r2SCAN+DMFT at 600 K with a fixed double counting, paramagnetic, with an assumed rate for phonons gives Fe2CrAl intermetallic (space group Fm-3m, no. 225) a ρ_DMFT(600 K) of 157 μΩ cm.
r²SCAN gives hexagonal close-packed Ru a r2SCAN pairing gap variation over the Fermi surface, with spin-orbit correction if any of 44 %, a r2SCAN London penetration depth λL in the clean limit, including any SOC correction of 27 nm, an intrinsic coherence length ξ0 (r²SCAN, SOC-corrected where applicable) of 490 nm, a λep⟨(ħω)²⟩ of 288 meV² and an α²F-weighted log-average phonon energy from r2SCAN, including any correction for SOC of 23.7 meV.
r²SCAN gives B2 DyZn(211) (remark: perhaps lowered by a distortion) a surface energy of 1.27 J/m².
r²SCAN gives CaLuHg6 intermetallic (space group P-6m2, no. 187) a magnetic moment per atom of 0.00 Bohr magnetons per atom.
r²SCAN predicts that Al4SiO8 (space group C2/m, no. 12) has a κ_lat along the a axis at room temperature from the phonon Boltzmann equation in r2SCAN of 17.18 W/(m·K), a κ_lat,b (300 K, BTE, r2SCAN) of 41.43 W/(m·K), a lattice thermal conductivity along the c axis at room temperature (BTE, r2SCAN) of 22.59 W/(m·K), a cutoff MFP giving half of the total lattice thermal conductivity at room temperature by the BTE with the r2SCAN meta-GGA of 50.2 nm, a r2SCAN-BTE orientationally averaged lattice thermal conductivity at room temperature in the isotopically pure limit of 27.85 W/(m·K) and a τ_4ph⁻¹/τ_tot⁻¹ for heat-carrying modes (r2SCAN-BTE, T = 300 K) of 3.4 %.
a calculation of the electrons' pair interaction (RPA screening on LDA's bands) gives Zr2TiN3 (zirconium titanium nitride) (space group Immm, no. 71) a Coulomb parameter μ of 0.27.
HSE06 predicts that Zn2GeS4 (space group I-4, no. 82) (temperature: 300) has a phonon thermal conductivity in the direction of highest conductivity at room temperature from HSE06 Boltzmann transport calculations of 11.22 W/(m·K), a directionally averaged lattice thermal conductivity κL of the isotopically pure crystal at room temperature from the HSE06 phonon BTE of 11.51 W/(m·K), a Γ_4ph/Γ_total of heat-carrying modes (300 K, BTE, HSE06) of 6.6 %, a phonon mean-free-path at a normalised accumulated thermal conductivity of 0.5 at room temperature (Peierls–Boltzmann equation, HSE06) of 149.4 nm, an a-axis lattice thermal conductivity at room temperature (BTE, HSE06) of 11.22 W/(m·K) and a κL along b at room temperature (BTE, HSE06) of 11.22 W/(m·K).
r2SCAN+rVV10 gives CaPdIn4 intermetallic (space group Cmcm, no. 63) an atomic volume of 23.2 A^3/atom.
r²SCAN predicts that Bi5Se8 (space group F-43m) has a ratio of the second-largest to the largest principal plasma energy of 1, a flat-surface solar absorptance of 66 %, a visible light transmittance of a film 10 nm thick of 45 %, a plasmonic quality factor −ε1/ε2 at 633 nm of 0.00, a reflectance at 633 nm of 35 % and a polarised reflectance contrast ΔR at 633 nm of 0 points.
r²SCAN predicts that Ti4Ni3Ga intermetallic (space group R-3m, no. 166) has an atomic volume of 14.0 A^3/atom.
r2SCAN+rVV10 predicts that GeSi2Te6 (space group C2/c, no. 15) has a magnetic moment per atom of 0.00 Bohr magnetons per atom.
r²SCAN predicts that SrAs2O6 (space group P63/mcm, no. 193) has a bulk elastic modulus of 125 GPa.